DFT results

DD-PBE0 on HSE06 geometries predicts that a defect pair of C on the Si site and a vanadium-for-Si substitution in 4H-SiC (4H polytype, charge 0, spin 1/2, on the quasi-cubic site of Si and the quasi-cubic site of Si, about C1 symmetry, nucleus: Si with 4 C at 1.87 to 1.89 Å, 3.15 Å from the atom with the most spin) (remark: the isotropic part lacks core polarization) has an A_iso(²⁹Si) of -25.6 MHz and a ²⁹Si anisotropic hyperfine parameter b (with A∥ = a + 2b) of -1.93 MHz.
DD-PBE0 on HSE06 geometries gives a Pt_Si-S_Si pair in Si (charge +1, spin 1/2, about C1 symmetry, nucleus: Si with 3 Si at 2.34 to 2.37 Å and 1 Pt at 2.35 Å, 2.35 Å from the atom with the most spin) (remark: rough, as it's sensitive to the k-mesh; the isotropic part lacks core polarization) an A_iso(²⁹Si) of -93.7 MHz and a ²⁹Si anisotropic hyperfine parameter b (with A∥ = a + 2b) of -20.1 MHz.